Calculated properties

According to r²SCAN, In2BNAs2 (space group P3m1) (remark: doubtful: it includes the strain energy of another functional's geometry) has an E_form of -0.03 eV per atom.
At the PBEsol level, an atomically thin sheet of SrPbPBr (same cell size and shape as SrPbPI) (remark: doubtful) shows an ionization potential (IP) of 6.04 eV.